[r²SCAN] Hf2BiAs [P63/mmc]: states at the Fermi level = 0.24 per eV per atom
[r²SCAN] Zr6Rh5Ir [Immm]: unscreened plasma energy of free electrons = 4.58 eV, least unscreened plasma energy over polarisations = 4.00 eV, lowest plasmon = 11.53 eV, plasmonic quality −ε1/ε2 at 633 nm = 0.29, sunlight absorbed by an opaque piece = 39 %, daylight through a 10 nm film = 41 %
[r2SCAN+rVV10] monoclinic PuS2Br2 [C2/m]: hole density of states mass = 9.3 m_e, effective density of valence states at 300 K = 7.2e+20 per cm³, distance to the next valence band of its spin = 0.02 eV
[r²SCAN] SrNiRhP2 [I-4m2]: field gradient Vzz (Sr) = -1.67 ×10²¹ V/m², field gradient's asymmetry (Sr) = 0.00, quadrupole coupling size (Sr) = 12.3 MHz, highest NQR line (Sr) = 2.05 MHz, field gradient Vzz (Ni) = 2.21 ×10²¹ V/m², field gradient's asymmetry (Ni) = 0.00
[r²SCAN] Tm2Co2Al [Immm]: resistivity times mean free path along worst axis = 25.0 ×10⁻¹⁶ Ω m²
[r²SCAN] tetragonal ScTaRu2 [P4/mmm]: electrons per atom (filled shells, Sc 3d) = 1.8, band centre from the Fermi level (filled shells, Sc 3d) = -2.52 eV, electrons per atom (filled shells, Ta 5d) = 3.7, band centre from the Fermi level (filled shells, Ta 5d) = -3.57 eV, electrons per atom (filled shells, Ru 4d) = 7.4, band centre from the Fermi level (filled shells, Ru 4d) = -2.98 eV
[r²SCAN] tetragonal Ba3MgZn2 [P4/mmm]: interband ε2 (3 eV) = 4.8, interband ε2 (5 eV) = 2.5
[r2SCAN+rVV10] tetragonal PaF5 [I4/m]: shear modulus = 16.5 GPa, Young's modulus = 42.0 GPa, Poisson ratio = 0.27, density = 6.00 g/cm³, hydrostatic bulk modulus = 23.8 GPa, universal anisotropy index = 16 [experiment: PaF5 (tetragonal, I-42d): density 6.28 g/cm³]